Crystal, Space group, Theory, Shear modulus (Hill average) [GPa], Young's modulus (Hill average) [GPa], Highest zone-centre vibration of the computed cell [cm⁻¹], Energy relative to the Cm order with 0% unlike pairs [meV/atom], Poisson's ratio (Hill average), Longitudinal speed of sound in a polycrystal [km/s]
ordered GeS0.2Se0.4Te0.4, P1, SevenNet-l3i5 (machine-learned potential), 12.67, 33.02, 216.4, -2.389, 0.303, 2.929